Simulation summary

Within DFT (LDA), Sc2InYN4 (space group P4mm) is found to have a cell volume per atom of 12 Å3/atom.

ZrPt7 (space group Fm-3m) was studied in MACE-MPA-0 (machine-learned potential), where its E_f equals -0.5 eV/atom.

Within mBJ, Cs2SrS2O8 (space group R-3m, #166) is found to have a calculated smallest direct gap of 8.450 eV.

Within r²SCAN+rVV10, K2MnCl5Br (space group I4mm) is found to have a calculated band gap of 0.8 eV.

Within MS1, BaCa4Bi2O2 (space group Pmm2) is found to have a hole eff. mass (directional harmonic avg.) of 0.209 m_0.

Within PET-MAD-S 1.6+D3(BJ) (machine-learned potential), Cs2CaH2F2 (space group I4/mmm) (at 2 GPa) (remark: without LO-TO splitting) is found to have a maximum zone-center phonon frequency (no LO-TO splitting) of 1065 cm-1.

Within hybrid DFT (HSE06), ordered Si0.5Ge2.5N4 (space group Cc, #9) is found to have an E_f of -0.3 eV/atom.

NaMgP (space group R-3m) was studied in PET-MAD-S 1.6 (machine-learned potential), where its E_f equals -0.8 eV/atom.